tetragonal Pd₅Bi₄ in I4/m, tetragonal; r²SCAN; mean atomic volume 23.0 Å^3/atom